Calculated properties

Within r²SCAN+rVV10, SrMgSbCl (R-3m) is found to have a theoretical band gap of 1.87 eV.
ZnGa2SiN4 (Pmn2_1) was studied in DFT-HSE06, where its theoretical band gap equals 4.14 eV.